Computed values

Q: What does PW91 give for tungsten hemiboride (W2B) (I4/mcm, no. 140) (ε_biaxial = -2%, strain plane (001))?
A: The density of electronic states g(E) within roughly 0.4 eV on either side of the Fermi level is 0.545 states/eV per atom.